| Crystal | Space group | System | Functional | Result |
|---|---|---|---|---|
| V$_4$WC$_4$P | R-3m, rhombohedral | - | HSEsol | density of states within about 0.2 eV of the Fermi level 0.514 states/eV per atom |
| SrMg$_4$Ge$_3$ | P4/mmm, tetragonal | - | PBEsol+D3(BJ) | density of states within about 0.2 eV of the Fermi level 0.194 states/eV per atom |
| ZrTiPd$_2$Si$_2$ | R3m, rhombohedral | - | r2SCAN+rVV10 | mean electron effective mass 0.94 electron masses |
| La4OsRhFe2Si8 | Cm | +1.5% biaxial strain in the (001) plane, other dimensions held | r²SCAN | density of states within about 0.4 eV of the Fermi level 0.465 states/eV per atom; energy relative to the unstrained cell 7.649 meV/atom; mean in-plane stress, positive in tension 4.336 GPa |